We ran HSE06@PBE on BaK2S2 (P-3m1, #164) and found that its calculated lowest direct band-gap energy E_dir is 3.829 eV.